First-principles data

Within r²SCAN on HSE06 geometries, the (S_O + W_Hf) complex in monoclinic hafnium dioxide (charge 0, spin 1, on the O site with 3 Hf at a mean 2.08 Å, about C1 symmetry, nucleus: O with 1 W at 2.10 Å and 3 Hf at 2.13 to 2.25 Å, 2.1 Å from the atom with the most spin) is found to have an oxygen-17 quadrupole coupling constant (QCC) of -1.48 MHz and a net unpaired spin inside the atomic Voronoi polyhedron of 0.072 electrons.